| Compound | System | Theory | Remark | Transition level above valence band of 4H-SiC (+1/0) [eV] |
|---|---|---|---|---|
| interstitial O atom close to the interface between SiO2 and 4H-SiC(11-20) | 3.5 Å into the amorphous SiO2 from interface 1, bonded to 1 O + 1 Si at charge +1, bonded to 2 Si at charge -2 | r2SCAN meta-GGA | one site in one model; one charge is only metastable; not converged with the cell's size; the same calculation in HSE06 missed its lab check | -1.51 |